Simulation summary

Mo₂TeS₃ in Cm, +3% uniaxial strain along [001], other dimensions held by DFT (LDA) -> CBM effective mass 0.62 m0
TiSiO4 in Cmmm by TASK -> CBM effective mass 1.02 m0